Calculated properties

[optB88-vdW] BaSe2Mo2O11 [Cmc21, No. 36], ε_biax = +1.5% in the (010) plane (remark: doubtful): hole mass (harmonic mean over directions) = 5.324 m_e
[PET-OMat-S (machine-learned potential)] Zn2IrSc3 [I4/mmm, No. 139], ε_biax = -1% in the (001) plane: volume = 18 Å³ per atom
[DFT-PBEsol] ordered K0.5Na0.5TaO3 [Amm2, No. 38] (remark: without LO-TO splitting): highest zone-center phonon = 875 cm⁻¹
[DFT-HSE06] Pt7W [Fm-3m, No. 225]: lowest optical phonon at the zone centre (negative if imaginary) = -40.77 cm⁻¹
[rigid-ion Morse (force field)] TiMnSc2O6 [R3, No. 146]: volume = 11 Å³ per atom
[r2SCAN+rVV10] Bi3PtNi [P21/m, No. 11], pressure: 2 GPa: computed band gap = 0.0 eV
[DFT-r2SCAN] Mg2CuAlTe4 [I-42m]: computed smallest direct gap = 1.951 eV
[DFT (LDA)] C18H12Br4 [P-1], -1.2% biaxial strain in the (001) plane: computed smallest direct gap = 1.495 eV
[EAM (force field)] Pt2Ni3Fe4 [Imm2, No. 44]: shear modulus (Hill average) = 50.16 GPa, Young's modulus (Hill average) = 137.4 GPa, Poisson's ratio (Hill average) = 0.369, longitudinal speed of sound in a polycrystal = 4.386 km/s, transverse speed of sound in a polycrystal = 1.998 km/s, elastic Debye temperature = 296.3 K
[PET-OMat-S (machine-learned potential)] Pd4AuY [F-43m, No. 216] (remark: without LO-TO splitting): highest zone-center phonon = 289 cm⁻¹
[MACE-MPA-0 (machine-learned potential)] NiPt2CoFe2 [P4mm, No. 99]: shear modulus (Hill average) = 95.95 GPa, Young's modulus (Hill average) = 250.7 GPa, elastic constant C11 = 361.9 GPa, elastic constant C12 = 98.72 GPa, elastic constant C13 = 178.5 GPa, elastic constant C33 = 307.4 GPa
[PBE0@PBE] double perovskite YNaCs2Br6: computed smallest direct gap = 6.457 eV